Calculated properties

NbMn2 (P6_3/mmc) by PBE => magnetic moment 0.23 μB/atom
InGa3Al2Sb6 (Cm) by HSE06@PBE => theoretical electronic band gap 0.82 eV
GeSc2S4 (I-4m2) by PBE => hole effective mass (harmonic mean over directions) 0.225 m_e
ZrS2 (P-3m1) by LDA (remark: doubtful: it includes the strain energy of another functional's geometry) => energy relative to the P21/c phase 8.35 meV per atom
MgCl2 (P4_2/mnm), +2% (001) biaxial strain, out-of-plane dimension fixed by PBEsol+D3 => theoretical minimum direct band gap 4.492 eV; vs expt.: unstrained MgCl2 (R-3m): band gap 9.2 eV
In2Al4NP5 (Cm), +0.75% [100] uniaxial strain by PET-OMat-S (machine-learned potential) => mean atomic volume 20.7 A^3/atom
HfNbTi2O8 (Pmmm) by AM05 => density of states N(E) averaged over approximately E_F ± 0.4 eV 0.416 states/eV per atom
InGaSe2Te (R3m), on the lattice of BiGaSe2Te by PBE+D3(BJ) => average nearest-neighbor distance 2.761 Å, mean distance between the indium site and the 6 closest atoms 2.890 Å